We ran BEEF-vdW on SrZrCu10 [Pmmm] and found that its electronic density of states near the Fermi level (within about 0.4 eV) is 0.545 states/eV per atom.

We ran PBEsol on a vanadium-on-titanium substitution in intermetallic HfTiIr4Zn2 [P4/mmm] (1 in 4) and found that its substitution energy E_sub is 1.55 eV.

We ran r2SCAN+rVV10 on a (11-20) slab of CaAlSiH [P3m1] (4.1 Å film) and found that its computed minimum direct energy gap is 1.184 eV.

We ran PET-MAD-S 1.6 (machine-learned potential) on a gallium-on-germanium substitution (Ga(Ge)) (site 1 of 2) in Y8AuGe5 (yttrium gold germanide) [I-4] (1 in 10) and found that its substitution energy E_sub is 1.02 eV.

When a (010) slab of FrCuAs (francium copper arsenide) [C2/m] (8.3 Å film) is calculated with PBEsol, the valence band maximum below the vacuum level is 3.80 eV.

When a gold-on-rhodium substitution (Au(Rh)) (next to 9 Rh and 3 Ru) in intermetallic Ru7Rh5 [P-6m2] (20% Au) is calculated with PBEsol, the cell parameter a is 2.701 Å, the unit-cell edge length c is 26.00 Å, the ⟨d_NN⟩ (dopant site, 12-fold coordination) is 2.780 Å and the change in average atomic volume is 2.230 %.

When a neutral palladium-on-zinc antisite (Pd(Zn)) in Pd8Zn2P (palladium zinc phosphide) [P4/mmm] (44-atom cell) is calculated with GAM, the electronic density of states near the Fermi level (within about 0.4 eV) is 0.631 states/eV per atom.

When intermetallic FePtMn2Ni4 [Amm2] is calculated with PET-OMat-S (machine-learned potential), the Voigt–Reuss–Hill shear modulus is 74.27 GPa, the E_VRH is 190.4 GPa, the Γ-point frequency of the computational cell's topmost phonon branch is 272.0 cm^-1, the isotropic Poisson ratio (VRH) is 0.282, the longitudinal wave speed c_L in a polycrystal is 4.901 km/s and the polycrystalline transverse sound velocity is 2.701 km/s.

We ran r2SCAN on Hf3Pb [Pm-3m] and found that its B_0 is 111 GPa.

When neutral interstitial beryllium (Be(i)) in NaLiBe2As2 (sodium lithium beryllium arsenide) [P-3m1] (54-atom cell) is calculated with LDA (remark: doubtful), the net spin magnetisation per cell is 0.445 μB and the largest local magnetic moment (spin contribution) is 0.048 μB.

We ran PBEsol+DMFT on a (11-20) slab of intermetallic CoPt2Pd [R-3m] (5.4 Å film) and found that its maximum PM-phase persistent d-shell moment is 1.774 μB and its maximum short-time (τ = 0) d-shell moment is 2.000 μB.

When a germanium-on-oxygen substitution (Ge(O)) in cinnabar-type mercuric oxide (1 in 12) is calculated with r2SCAN+D3(BJ), the computed maximum bandgap in the neighbourhood of the Fermi energy is 0.395 eV and the computed energy gap between occupied and unoccupied states is 0.395 eV. In experiments on undoped HgO (Pnma), the band gap is 2.19 eV (photoconductivity).

We ran PBEsol+DMFT on YCu3O4 (yttrium copper oxide) [Pm-3n] and found that its maximum PM-phase persistent d-shell moment is 0.163 μB and its maximum short-time (τ = 0) d-shell moment is 0.660 μB.

We ran vdW-DF2 on a lithium-on-silver substitution (Li(Ag)) in intermetallic Ag4In [I4/m] (3.12% Li) (remark: doubtful) and found that its electronic density of states near the Fermi level (within about 0.4 eV) is 0.292 states/eV per atom.

When a neutral iron-on-sulfur antisite (Fe(S)) in NaFeS2O8 [C2/m] (36-atom cell, from the pure elements) is calculated with LDA (remark: not the ground state; doubtful: it includes the strain energy of another functional's geometry), the formation enthalpy is 3.18 eV.

When intermetallic Zr5Fe4Co [P4/mmm] is calculated with r2SCAN+rVV10 (remark: doubtful: it includes the strain energy of another functional's geometry), the heat of formation is -0.10 eV atom⁻¹.

We ran HSE06 on Te substituting for Br in H4MnO2Br2 [C2/m] (1 in 8) (remark: not the ground state) and found that its computed maximum bandgap in the neighbourhood of the Fermi energy is 2.391 eV, its computed energy gap between occupied and unoccupied states is 0.812 eV, its net spin magnetisation per cell is 19 μB and its largest local magnetic moment (spin contribution) is 4.582 μB.

We ran rVV10 on the (110) surface of UAu2Al2 [Cmme] (4.3 Å film) (remark: not the ground state) and found that its magnetization M is 0.62 Bohr magnetons per atom.

When LuO2 [C2/m] is calculated with r2SCAN+D4, the atomic volume is 12.0 Å³ per atom.

We ran r2SCAN on HfZr5RuS (hafnium zirconium ruthenium sulfide) [P1] and found that its D_calc is 7.606 g cm⁻³, its mean NN distance is 2.501 Å, its cell parameter a is 5.241 Å, its lattice constant b is 5.922 Å, its unit-cell edge length c is 5.924 Å and its mean Zr NN distance is 2.516 Å.

We ran PBEsol on the (010) surface of Y7Pd2Se2 [Imm2] (15.2 Å film) and found that its work function Φ is 3.69 eV.

We ran PBEsol on intermetallic Ba5Ca [P4/mmm] and found that its heat of formation is 0.01 eV atom⁻¹.

We ran r2SCAN+SOC on a (100) slab of intermetallic CrAl4 [I4/m] (9.7 Å film) (remark: doubtful) and found that its electronic density of states near the Fermi level (within about 0.2 eV) is 0.470 states/eV per atom, its largest local magnetic moment (spin contribution) is 3.201 μB and its largest single-atom μ_orb (magnitude) is 0.010 μB.

We ran M08-SO on InGa4BP6 [P1] and found that its computed maximum bandgap in the neighbourhood of the Fermi energy is 3.330 eV and its computed energy gap between occupied and unoccupied states is 3.330 eV.